Simulation summary

[ωB97M-V//r2SCAN+rVV10 with a CCSD(T) cluster correction] a-SiO₂ surface, OH coverage 4.1 nm⁻², etch step (*O)2SiF2 + HF(g) + NH3(g) → (*O)SiF3 + *OH + NH3(g) (HF breaking the Si-O back bond, with NH3 as the proton's relay), bonded neighbors of one Si in the initial state: F (1.58 Å), F (1.58 Å), O (1.59 Å), O (1.61 Å), lateral cell area 1.45 nm² (remark: r2SCAN+rVV10 missed its lab check on barriers; a barrierless path may exist; a higher saddle may lie on the way; one patch of a glass that a learned potential made; one site of one small amorphous model; the product is barely a minimum; the reference surface relaxed to a lower form; the saddle covers only a later part of the step; the saddle covers only part of the step; the surface is metastable, as it has a lower form): reverse barrier from the adsorbed products = 0.09 eV
[optB88-vdW//rev-vdW-DF2] Si₂H₆(ads) → SiH₃SiH₂(ads) + H(ads) on Si-terminated tetragonal WSi₂(112), CH₃-precovered at 4.8 nm⁻², slab cell with a surface area of 1.24 nm² (remark: the same calculation in rev-vdW-DF2 missed its lab check on clean surfaces' barriers; the layer rearranges into a higher form than its reference, and a lower one may exist): Ea,rev (from separately adsorbed products) = 0.52 eV
[r2SCAN with HSE06 band edges] GaAl7N8 (Cm), Se on N's site, an ordered alloy, on the 4b site with 3 Al + 1 Ga neighbours at a mean 1.90 Å (remark: a lower state may be missing; a further charge may be stable; this method missed its lab check): maximum stable charge state, q_max = 1 e, q_min (lowest stable charge state) = 0.00 e
[LAK ΔSCF on r2SCAN geometries] a-In-Ga-O (cation ratio In:Ga = 1:5), O atom (neighbours Ga at 1.81 Å (which has 4 O), Ga at 1.84 Å (4 O), Ga at 2.04 Å (3 O); 2.94 Å from the defect) at an O vacancy (charge 0; the missing O was bonded to 4 Ga; nearest metals Ga at 1.5 Å, Ga at 2.0 Å, Ga at 2.3 Å, Ga at 2.4 Å and Ga at 3.3 Å) (remark: not checked against measurements; a learned potential made the glass): ΔBE(O 1s) relative to the O mean in the defect-free film = 0.08 eV
[HSE06] β-N₄Si₃ (P6₃/m, #176), Pd on the Si site (PdSi), charge -1, spin 3/2, about Cs symmetry, nucleus: Si with 4 N at 1.68 to 1.75 Å, 2.96 Å from the atom with the most spin (remark: the ground state is unsure; the isotropic part lacks core polarization): ²⁹Si principal hyperfine coupling constant (smallest in magnitude) = 1.64 MHz, ²⁹Si A-tensor principal component of second-largest magnitude = 1.93 MHz, largest-magnitude principal value of the ²⁹Si hyperfine tensor = 2.98 MHz
[r²SCAN] cubic O₃Y₂ (Ia3̄, #206), Mn interstitial (Mnᵢ), at the energy minimum of the migration path (remark: depends on the cell's size; a rival form or path lies close; the supercell may bias an open shell's anisotropy; not checked against measurements): minimum eigenvalue of the elastic dipole tensor P(q = +3), electron chemical potential at the VBM (positive for a defect that expands the host) = 7.5 eV, elastic dipole tensor, middle principal component, q = +3, EF at VBM, positive if the defect expands the lattice = 14.0 eV, largest principal value of the elastic dipole tensor in charge state +3 with the Fermi level at the VBM (positive for lattice expansion) = 15.9 eV
[DD-PBE0 on HSE06 geometries] beta-Ga2O3 (C2/m), Cl on O's site next to Zn on Ga's site, charge +1, spin 1/2, on the Ga site with 4 O at a mean 1.84 Å and the O site with 3 Ga at a mean 1.91 Å, about C1 symmetry, nucleus: Ga with 4 O at 1.82 to 1.88 Å, 3.12 Å from the atom with the most spin (remark: the isotropic part lacks core polarization): isotropic hyperfine parameter a(⁶⁹Ga) = -31.9 MHz, ⁶⁹Ga anisotropic hyperfine parameter b (A∥ = a + 2b) = 0.71 MHz
[rev-vdW-DF2] adsorbed Ag monomer on ML 1T-ZrS₂ (remark: the same calculation in r2SCAN+rVV10 missed its lab check on barriers): lowest-barrier direction's hop activation energy = 0.156 eV